First-principles data

| Crystal | Space group | Case | Functional | Theoretical direct gap Eg,dir [eV] |
|---|---|---|---|---|
| Na3 Te4 V1 | I-43m, No. 217 | - | evGW@r2SCAN | 1.455 |
| Se3 Y2 | Ia-3, No. 206 | - | HSE06 hybrid DFT | 2.723 |
| B1 Ga1 N2 | P-4m2, No. 115 | - | GW (G₀W₀@HSE06) | 5.372 |
| O1 Rb2 | Fm-3m, No. 225 | in the K2O lattice | r2SCAN meta-GGA | 2.975 |